Task: estimate the transition-state theory on PBEsol result for an isolated Zn adatom on Zr(0001) (remark: the same calculation in r2SCAN+rVV10 missed its lab check on barriers).
Answer: single-path hopping rate in the most favourable direction at 25 °C 2.8e+10 s⁻¹ and single-path hopping rate in the most favourable direction at 100 °C 6.7e+10 s⁻¹

Q: What does transition-state theory on PBEsol with r2SCAN+rVV10's prefactor give for a single Ru atom adsorbed on Au(111) at a biaxial strain of −3% (remark: not checked against measurements; only a scale, as the barrier is under 3 kT)?
A: The single-path hopping rate in the most favourable direction at 25 °C is 2.9e+11 s⁻¹, the single-path hopping rate in the most favourable direction at 100 °C is 4.6e+11 s⁻¹, the single-path hopping rate in the most favourable direction at 250 °C is 7.8e+11 s⁻¹ and the single-path hopping rate in the most favourable direction at 400 °C is 1e+12 s⁻¹.

Task: estimate the transition-state theory on rev-vdW-DF2 with r2SCAN+rVV10's prefactor result for a single S atom adsorbed on monolayer 1T-ZrS$_2$ (remark: the same calculation in r2SCAN+rVV10 missed its lab check on barriers).
Answer: single-path hopping rate in the most favourable direction at 25 °C 5700 s⁻¹, single-path hopping rate in the most favourable direction at 100 °C 420000 s⁻¹, single-path hopping rate in the most favourable direction at 250 °C 5.6e+07 s⁻¹ and single-path hopping rate in the most favourable direction at 400 °C 8.4e+08 s⁻¹

Task: estimate the transition-state theory on PBEsol with r2SCAN+rVV10's prefactor result for an isolated nickel adatom on the (111) surface of copper subjected to 3% tensile biaxial strain (remark: not checked against measurements; only a scale, as the barrier is under 3 kT).
Answer: single-path hopping rate in the most favourable direction at 25 °C 2.2e+11 s⁻¹, single-path hopping rate in the most favourable direction at 100 °C 3.5e+11 s⁻¹, single-path hopping rate in the most favourable direction at 250 °C 5.9e+11 s⁻¹ and single-path hopping rate in the most favourable direction at 400 °C 7.9e+11 s⁻¹

Task: estimate the transition-state theory on PBEsol result for a single Mn atom adsorbed on Rh(111) at a biaxial strain of −1.5% (remark: not checked against measurements).
Answer: single-path hopping rate in the most favourable direction at 25 °C 1.5e+10 s⁻¹ and single-path hopping rate in the most favourable direction at 100 °C 4.1e+10 s⁻¹

Q: What does transition-state theory on r2SCAN+rVV10 with PBEsol's prefactor give for an isolated Hf adatom on Pd(100) (remark: this method missed its lab check on barriers; the slab's magnetism may be an artefact)?
A: The single-path hopping rate in the most favourable direction at 25 °C is 1.6e-12 s⁻¹, the single-path hopping rate in the most favourable direction at 100 °C is 1.1e-07 s⁻¹, the single-path hopping rate in the most favourable direction at 250 °C is 0.039 s⁻¹ and the single-path hopping rate in the most favourable direction at 400 °C is 46 s⁻¹.

Task: estimate the transition-state theory on rev-vdW-DF2 result for a single Ti adatom on diamond(111) passivated by one H per top-layer C atom (remark: the same calculation in r2SCAN+rVV10 missed its lab check on barriers; a barrier under about 0.01 eV isn't resolved; the prefactor is assumed, and may be tenfold off; only a scale, as the barrier is under 3 kT).
Answer: single-path hopping rate in the most favourable direction at 25 °C 5.1e+12 s⁻¹, single-path hopping rate in the most favourable direction at 100 °C 6.7e+12 s⁻¹, single-path hopping rate in the most favourable direction at 250 °C 9.8e+12 s⁻¹ and single-path hopping rate in the most favourable direction at 400 °C 1.3e+13 s⁻¹

Task: estimate the transition-state theory on RPBE with PBEsol's prefactor result for an isolated Ir adatom on V(110) (remark: the same calculation in r2SCAN+rVV10 missed its lab check on barriers; the slab's magnetism may be an artefact).
Answer: single-path hopping rate in the most favourable direction at 25 °C 13000 s⁻¹, single-path hopping rate in the most favourable direction at 100 °C 540000 s⁻¹, single-path hopping rate in the most favourable direction at 250 °C 3.7e+07 s⁻¹ and single-path hopping rate in the most favourable direction at 400 °C 3.9e+08 s⁻¹

Q: What does transition-state theory on PBEsol give for an isolated C adatom on Ir(110) (remark: the same calculation in r2SCAN+rVV10 missed its lab check on barriers)?
A: The single-path hopping rate in the most favourable direction at 25 °C is 0.021 s⁻¹, the single-path hopping rate in the most favourable direction at 100 °C is 20 s⁻¹, the single-path hopping rate in the most favourable direction at 250 °C is 48000 s⁻¹ and the single-path hopping rate in the most favourable direction at 400 °C is 3.7e+06 s⁻¹.

Q: What does transition-state theory on r2SCAN+rVV10 with RPBE's prefactor give for an isolated Cl adatom on Ni(100) (remark: this method missed its lab check on barriers)?
A: The single-path hopping rate in the most favourable direction at 25 °C is 1.3e+07 s⁻¹, the single-path hopping rate in the most favourable direction at 100 °C is 1.3e+08 s⁻¹, the single-path hopping rate in the most favourable direction at 250 °C is 1.9e+09 s⁻¹ and the single-path hopping rate in the most favourable direction at 400 °C is 8.4e+09 s⁻¹.

Task: estimate the transition-state theory on PBEsol result for a single Au atom adsorbed on Pt(111) at a biaxial strain of −3% (remark: not checked against measurements; the adatom is partly embedded, or the surface buckles under it; probably depends on the cell's size; the prefactor is assumed, and may be tenfold off).
Answer: single-path hopping rate in the most favourable direction at 25 °C 1.6e+10 s⁻¹, single-path hopping rate in the most favourable direction at 100 °C 6.7e+10 s⁻¹ and single-path hopping rate in the most favourable direction at 250 °C 3.7e+11 s⁻¹

Task: estimate the transition-state theory on PBEsol with r2SCAN+rVV10's prefactor result for an isolated Na adatom on W(100) (remark: the same calculation in r2SCAN+rVV10 missed its lab check on barriers; only a scale, as the barrier is under 3 kT).
Answer: single-path hopping rate in the most favourable direction at 400 °C 1.6e+11 s⁻¹

Task: estimate the transition-state theory on PBEsol with r2SCAN+rVV10's prefactor result for an adsorbed Ga monomer on fully H-capped Si(111) (one H per topmost Si) (remark: the same calculation in r2SCAN+rVV10 missed its lab check on barriers).
Answer: single-path hopping rate in the most favourable direction at 25 °C 1.3e+10 s⁻¹ and single-path hopping rate in the most favourable direction at 100 °C 3.4e+10 s⁻¹

Q: What does transition-state theory on r2SCAN+rVV10 give for an isolated Y adatom on Ta(110) (remark: this method missed its lab check on barriers)?
A: The single-path hopping rate in the most favourable direction at 25 °C is 5.1e+10 s⁻¹.

Q: What does transition-state theory on rev-vdW-DF2 with r2SCAN+rVV10's prefactor give for a single Al adatom on monolayer h-BN under 1.5% of biaxial tension (remark: the same calculation in r2SCAN+rVV10 missed its lab check on barriers; only a scale, as the barrier is under 3 kT)?
A: The single-path hopping rate in the most favourable direction at 25 °C is 4.8e+11 s⁻¹, the single-path hopping rate in the most favourable direction at 100 °C is 6.8e+11 s⁻¹, the single-path hopping rate in the most favourable direction at 250 °C is 1e+12 s⁻¹ and the single-path hopping rate in the most favourable direction at 400 °C is 1.3e+12 s⁻¹.

Task: estimate the transition-state theory on rev-vdW-DF2 with r2SCAN+rVV10's prefactor result for an isolated Zr adatom on the bare TiC(100) surface (remark: the same calculation in r2SCAN+rVV10 missed its lab check on barriers).
Answer: single-path hopping rate in the most favourable direction at 25 °C 8100 s⁻¹, single-path hopping rate in the most favourable direction at 100 °C 520000 s⁻¹, single-path hopping rate in the most favourable direction at 250 °C 6.1e+07 s⁻¹ and single-path hopping rate in the most favourable direction at 400 °C 8.5e+08 s⁻¹